DFT results

Crystal, System, Functional, Remark, Result
AlClI2* → AlI2* + Cl* on the Al-terminated Al3Ti(110) surface, -, RPBE//rev-vdW-DF2, this method puts whole depositions too far uphill, reaction energy (each species adsorbed separately) 0.02 eV
pristine Cu(110), "reaction HfCl4 → HfCl3* + Cl*, simulation cell cross-section 1.08 nm²", r2SCAN+rVV10, not checked against measurements, "reaction energy (from the separated reactants to the adsorbed products, with the surface annealed) -2.03 eV"
dissociation of adsorbed Hacac into adsorbed acac and H on Mo(111), "Hacac: acetylacetone (enol), acac: acetylacetonate", rev-vdW-DF2, not checked against measurements, reaction energy (each species adsorbed separately) -1.09 eV
CH2C(O)CHC(C)O* dissociation into CH2C(O)CHCO* and C* on Ru(10-11), -, rev-vdW-DF2, not checked against measurements, reaction energy (each species adsorbed separately) -0.92 eV
surface reaction CH4_ads → CH3_ads + H_ads on Ir(111) with 5.8 × 10¹⁴ cm⁻² of preadsorbed I, cell cross-section 1.03 nm^2, optB88-vdW//rev-vdW-DF2, not checked against measurements, reaction energy (each species adsorbed separately) 0.13 eV
amorphous SiBCN with 8% H (modelled as Si28B24N54C8H10), "reaction Si-N + HF → Si-F + H-N of one molecule with one Si-N bond, mean over 3 typical bonds", r2SCAN+rVV10, this method missed its lab check on reaction energies; the glass is a bond-switching model; this glass's gap and easiest reactions may be those of defects; many such bonds gave no path; at some sites the attacked bond doesn't fully break, "reaction energy (from the free gas and the empty glass, negative if favourable) -0.24 eV"
"AlN(0001), with NH2 on three in four of the top Al atoms and NH3 on the rest", "reaction N-H* + Ru(PhEt)(Et-chd) → N-Ru(Et-chd)(PhEt·H)* (Ru(PhEt)(Et-chd) = (1-ethyl-1,4-cyclohexadiene)(ethylbenzene)ruthenium), 1.00 nm² cell", HSE06-D3(BJ)//r2SCAN+rVV10, not checked against measurements; includes a surface proton's move; the polar slab has an unscreened field, reaction energy (from the separated reactants to the adsorbed products) 0.90 eV
reaction SiCH3* + H* → CH4* + Si* on Si-terminated hexagonal MoSi2(10-11), -, r2SCAN+rVV10//rev-vdW-DF2, not checked against measurements, reaction energy (each species adsorbed separately) 0.54 eV
"otherwise clean Si0.75Ge0.25(001)-2×1, strained to the lattice of Si (−1.0%)", "reaction H* + H* → H2(g) (recombinative desorption) at neighbouring atoms of two dimers in one row (Si-H and Si-H), 2.36 nm² cell", r2SCAN+rVV10, not checked against measurements; one random arrangement of the alloy, "reaction energy (to the separated products) 1.78 eV; reaction energy (to the adsorbed products, before desorption) 1.71 eV; desorption energy of the gaseous product 0.07 eV"
hydroxylated (101) face of α-cristobalite (SiO2) bearing 4.9 Q³ silanols per nm², "etch step (*O)2SnF2 + HF(g) + H2O(g) → (*O)SnF3···*OH + H2O(g) (HF adding across the Sn-O back bond, with H2O as the proton's relay; once the site has reacted with 1 HF; Sn in place of the reacting Si atom; the site also has a dative bond to *OH), supercell cross-section 1.63 nm²", RPBE//r2SCAN+rVV10, not checked against measurements; the product is barely a minimum, "reaction energy (from the separated reactants to the adsorbed products, before desorption) -0.30 eV; desorption energy of the gaseous product -0.15 eV"
otherwise H-terminated 4H-SiC(0001) with bilayer steps, "reaction CH3* → CH2* + H* (decomposition of an adsorbed fragment; the group's H moves to a surface C atom that is two bonds from its site) at two neighbouring atoms of a step's edge (C-CH3 and bare C), periodic surface cell, 2.62 nm²", rev-vdW-DF2//r2SCAN+rVV10, not checked against measurements, reaction energy -0.24 eV
Mo(NH3)(OH)* → Mo(NH3)* + OH* on the Mo/N-terminated β-Mo2N(001) surface, -, rev-vdW-DF2, this method puts whole depositions too far uphill, reaction energy (each species adsorbed separately) 0.47 eV
(0001) facet of hexagonal La2O3 bearing 10.0 hydroxyl (OH) groups per square nanometer, "reaction O-H* + SiMe3(NMe2) → O-SiMe3* + HNMe2 (SiMe3(NMe2) = (dimethylamino)trimethylsilane), simulation cell cross-section 1.20 nm²", ωB97M-V//r2SCAN+rVV10, "not checked against measurements; the slab has a lower form; the surface has many forms, and lower ones may exist", reaction energy (from the separated reactants to the adsorbed products) -1.78 eV; reaction energy (from the separated reactants to the separated products) -1.13 eV; desorption energy of the gaseous product 0.65 eV
elementary step Al(CH3)2Cl* + CuI* → Al(CH3)2ClI* + Cu* on Al-terminated θ-CuAl2(001), -, rev-vdW-DF2, this method puts whole depositions too far uphill; the surface itself rearranges, reaction energy (each species adsorbed separately) 0.35 eV
the reaction Si2* → 2 Si* on Si-terminated PtSi(011) (axes b < a < c), -, optB88-vdW//rev-vdW-DF2, not checked against measurements, reaction energy (each species adsorbed separately) 0.31 eV
amorphous HfO2 with 6.7 OH/nm², "reaction O-H* + HfCpCl3 → O-Hf(C5H5)Cl2* + HCl (HfCpCl3 = trichloro(cyclopentadienyl)hafnium), simulation cell cross-section 1.19 nm²", ωB97M-V//r2SCAN+rVV10, not checked against measurements; one patch of a glass that a learned potential made, reaction energy (from the separated reactants to the separated products) -1.18 eV
Al(C2H5)F2* → Al(C2H5)F* + F* on the Al-terminated Al3Ta(110) surface, -, rev-vdW-DF2, this method puts whole depositions too far uphill, reaction energy (each species adsorbed separately) 0.73 eV
HfSiO4 glass, "reaction Si-O + H2 → Si-H + H-O of one molecule with one Si-O bond, one site chosen for a low-lying TS, bond length 1.62 Å, attacked Si neighbors: 4 O, leaving O neighbors: 1 Si + 2 Hf, angles to the bond: 98°, 155°", r2SCAN+rVV10, this method missed its lab check on reaction energies; a learned potential made the glass; other bonds change too; the search is unsure in glasses with a metal; the attacked bond doesn't fully break, "reaction energy (from the free gas and the empty glass, negative if favourable) 0.75 eV"
amorphous Al2O3 with 7.2 OH/nm², "reaction [C6H5S]* + MoO2Cl2 → Cl* + [C6H5S]MoO2Cl at a full inhibitor layer of benzenethiol (bound by PhSH + OH* → C6H5S* + H2O; 2.7 per nm²), less one molecule per cell,, simulation cell cross-section 1.11 nm²", ωB97M-V//r2SCAN+rVV10, not checked against measurements; one patch of a glass that a learned potential made; the slab has a lower form, reaction energy (from the separated reactants to the adsorbed products) -1.02 eV; reaction energy (from the separated reactants to the separated products) -0.13 eV
reaction chain-C6* → 2 CCC* on Ni-terminated δ-Ni2Si(100) (axes b < a < c), chain-C6: a chain of bare carbon atoms, RPBE//rev-vdW-DF2, not checked against measurements, reaction energy (each species adsorbed separately) 1.26 eV
clean TiN(100), "reaction [C2H6N]* + Mo(PhEt)2 → [C2H6N]Mo(PhEt)* + PhEt (Mo(PhEt)2 = bis(ethylbenzene)molybdenum) at a full inhibitor layer of bis(dimethylamino)dimethylsilane (bound by SiMe2(NMe2)2 → SiC4H12N* + C2H6N*; 1.1 per nm²), less one molecule per cell,, simulation cell cross-section 1.78 nm²", optB88-vdW//r2SCAN+rVV10, not checked against measurements; a structure isn't fully relaxed, reaction energy (from the separated reactants to the adsorbed products) -1.63 eV
"hydroxylated ZrO2(-111) in the monoclinic phase, with 4.5 bridging OH/nm²", "reaction MoO2Br2 → MoO2Br* + Br*, simulation cell cross-section 1.33 nm²", optB88-vdW//r2SCAN+rVV10, not checked against measurements, reaction energy (from the separated reactants to the adsorbed products) -2.32 eV
Si40O40N18C10H14 model of amorphous SiOCN with 11 at.% hydrogen, "reaction Si-O + H2O → Si-OH + H-O of one molecule with one Si-O bond, Si–O scission at a site chosen as representative, 1.66 Å bond, target Si bound to 2 O, 1 N and 1 C, leaving-group O shared by 2 Si with a bridging angle of 120°", rev-vdW-DF2 on r2SCAN+rVV10 geometries, the same calculation in r2SCAN+rVV10 missed its lab check on reaction energies; the glass is a bond-switching model; the attacked bond doesn't fully break, "reaction energy (from the free gas and the empty glass, negative if favourable) 1.00 eV"
"Ge-terminated Si(001)-(2×1), clean apart from the reaction site, with Ge as the top atomic layer", "reaction C2H5* → H* + C2H4(g) (β-hydride elimination; the group's β H atom goes to a surface Ge atom that is two bonds from its site) at the two atoms of one dimer (Ge-C2H5 and Ge-H), periodic surface cell, 2.36 nm²", HSE06-D3(BJ)//r2SCAN+rVV10, "not checked against measurements; a state with two lone dangling bonds may have a lower, spin-polarized form", "reaction energy (to the adsorbed products, before desorption) 1.43 eV"